We ran HSE on AuCo2In3Ni4 (space group Pm, No. 6) ((001) in-plane biaxial strain of +0.75%) (remark: doubtful) and found that its energy relative to the unstrained cell is 0.895 meV/atom and its mean in-plane stress, positive in tension is 0.993 GPa.
We ran GGA-PBEsol on BMg2Pt4 (space group Cmmm, No. 65) (pressurized to 9 GPa) and found that its volume is 14.1 Å³/atom.
We ran PET-OMat-S (machine-learned potential) on Au6CuPd (space group I4/mmm, No. 139) and found that its shear modulus (Hill average) is 17.75 GPa, its Young's modulus (Hill average) is 51.08 GPa, its elastic constant C11 is 155.1 GPa, its elastic constant C12 is 126.5 GPa, its elastic constant C13 is 133.6 GPa and its elastic constant C33 is 148.3 GPa.
When C2N2Nb3Ru (space group P3m1, No. 156) is calculated with HSE, the volume is 10.7 Å³/atom.